Computed values

* atomic Cu adsorbed on Cu(111): rev-vdW-DF2 Bader charge on the adsorbate (net) 0.02 e, ΔΦ (after minus before adsorption) at one adsorbate per 0.9 nm² -0.33 eV, highest harmonic wavenumber of the adsorbate 178 1/cm
* bare amorphous HfO2 surface, reaction Hf(OCH3)2* + CH3OH(g) → Hf(OCH3)3* + H* (on O) at a top Hf atom (originally bonded to 5 O), 1.19 nm² cell: r²SCAN+rVV10 (remark: not checked against measurements; a state may be metastable; one patch of a glass that a learned potential made) reaction energy for uptake of the ligand -0.99 eV
* amorphous multicomponent oxide with In, Ga and Zn cations in a mole ratio of 5:1:3, O atom (neighbours Zn at 1.89 Å (which has 4 O), Zn at 1.98 Å (4 O), In at 2.08 Å (6 O), In at 2.32 Å (6 O)), defect-free, quenched sample 3: r²SCAN ΔSCF (remark: not checked against measurements; a learned potential made the glass) core-electron binding energy shift ΔCEBE of O 1s from the O mean in the defect-free film -0.14 eV
* aluminum nitride (P6_3mc, hexagonal), ordered alloy with carbon at a site fraction x = 1/8 on the nitrogen sublattice, wurtzite structure, neutral Al8N7C cell of symmetry Cm, in shear on (10-10) along [-12-10], other stresses relaxed: r²SCAN (remark: the cell distorts with no load, and only one orientation of that was followed) true stress in shear at 21% strain 17.2 GPa, true stress in shear at 22.8% strain 17.1 GPa, true stress in shear at 24.5% strain 16.1 GPa
* Pca2₁ HfO2 with 3.12% Ba on cation sites, compensated by vacancies on 1.56% of O sites, (001) film at +2% biaxial strain, one quasi-random Hf31BaO63 cell, uniform polarization reversal with oxygen crossing the cation planes, through Pbcm: HSE06 on r²SCAN+rVV10 geometries (remark: not checked against measurements) energy barrier for polarization reversal 197.9 meV per formula unit
* clean (110) surface of molybdenum, reaction Mo(MeCp)(CO)2(NO) → O* + C8H7MoNO2* (Mo(MeCp)(CO)2(NO) = dicarbonyl(methylcyclopentadienyl)(nitrosyl)molybdenum) at a full inhibitor layer of (dimethylamino)trimethylsilane (bound by SiMe3(NMe2) → SiC5H14N* + ½ H2; 2.0 per nm²), less one molecule per cell,, 1.54 nm² cell, gas at 10 Pa: transition-state theory on optB88-vdW//r²SCAN+rVV10 (remark: not checked against measurements; an unconfirmed saddle; with estimated vibrations) log10 of the site-normalized net reaction rate in s⁻¹ at 150 °C, with competing channels neglected 4.2, log10 of the site-normalized net reaction rate in s⁻¹ at 250 °C, with competing channels neglected 4.2, log10 of the site-normalized net reaction rate in s⁻¹ at 350 °C, with competing channels neglected 4.1
* NO adlayer on Si-terminated Mo5Si3(110), 1.01 nm² cell: r²SCAN+rVV10//rev-vdW-DF2 (remark: not checked against measurements) average binding energy per adsorbate at 1.0 per nm², with negative meaning bound -2.88 eV, average binding energy per adsorbate at 4.0 per nm², with negative meaning bound -2.46 eV, average binding energy per adsorbate at 5.0 per nm², with negative meaning bound -2.31 eV, average binding energy per adsorbate at 6.0 per nm², with negative meaning bound -2.23 eV
* clean (0001) surface of ruthenium, reaction [C2H3O2]* + Ru(chd)(CO)3 → [C2H3O2]Ru(chd)(CO)2* + CO (Ru(chd)(CO)3 = tricarbonyl(1,3-cyclohexadiene)ruthenium) at a full inhibitor layer of acetic acid (bound by AcOH → C2H3O2* + ½ H2; 7.6 per nm²), less one molecule per cell,, 1.57 nm² cell, gas at 10 Pa: transition-state theory on r²SCAN+rVV10 (remark: not checked against measurements; from a constrained structure, not a true saddle; with estimated vibrations) log10 of the site-normalized net reaction rate in s⁻¹ at 150 °C, with competing channels neglected -25.6, log10 of the site-normalized net reaction rate in s⁻¹ at 250 °C, with competing channels neglected -21.5, log10 of the site-normalized net reaction rate in s⁻¹ at 350 °C, with competing channels neglected -18.6